First-principles data

- low-density non-crystalline InGaZnO4 (mass density 4.75 g/cm³), Zn atom (bonded to 4 O; 3.60 Å from the defect) at an O vacancy holding one H (charge +1; as H on metal; the missing O was bonded to 1 Ga and 3 Zn; nearest metals Ga at 1.7 Å, Zn at 2.0 Å, Zn at 2.3 Å, Zn at 2.6 Å and Ga at 3.8 Å): r²SCAN (remark: not checked against measurements; a learned potential made the glass; without the cell's charged background, about 0.2 eV higher per unit of positive charge; with the core hole its sign may differ) initial-state chemical shift of the Zn 1s binding energy from its mean in the defect-free film -0.30 eV, Zn 1s binding energy shift in the initial-state approximation, relative to the same atom without the defect 0.23 eV